* Pt2Te3 [C2/m], W substituting for Pt (next to 3 Pt and 3 Te), 1 in 12: PET-MAD-S 1.6 (machine-learned potential) (remark: doubtful: it includes the strain energy of another functional's geometry) ΔE_sub 1.98 eV
* barium hexafluoroplumbate [R3̄, #148], (112̄0) surface, 11.1 Å slab: HSE ionization energy 10.81 eV
* Sr₆N₂OF₃ [C2/m, #12], neutral interstitial copper atom, 36-site supercell: GGA-PBEsol D(E) averaged from about 0.4 eV below to about 0.4 eV above E_F 0.146 states/eV per atom
* InAlBP₃ [Imm2, #44], (010) surface, 7.4 Å slab: TASK (remark: doubtful: the gap is so narrow that the bands may be crossed or inverted) calculated electronic band gap 0.12 eV
* AlBNP [P3m1], (11-20) surface, 7.9 Å film: DFT-LDA calculated minimum direct band gap 1.760 eV
* Rh₂PdSi₂ [P4/mbm, #127]: N12 (remark: doubtful: it includes the strain energy of another functional's geometry) ΔE_f -0.90 eV atom⁻¹
* Ba2In5Ga3 [C222], Zn substituting for In (site 2 of 4), 1 in 15: r²SCAN D(E) averaged from about 0.4 eV below to about 0.4 eV above E_F 0.272 states/eV per atom
* Mn₃ZnF₈ [C222, #21], neutral vacant fluorine site (site 1 of 3), 36-site supercell: PBEsol+U (remark: not the ground state) total spin magnetic moment of the cell 44 μB, maximum local spin moment 4.721 μB